Simulation summary

stannic oxide (SnO2) (space group C2221, No. 20), lattice parameters set to TiO2 values by PET-OMAD-S (machine-learned potential) (remark: without LO-TO splitting) => highest optical phonon frequency at Γ 912 cm⁻¹; vs measured: unstrained SnO2 (rutile, P42/mnm): highest zone-centre phonon = 782 cm⁻¹ (single crystal, B2g, Raman active)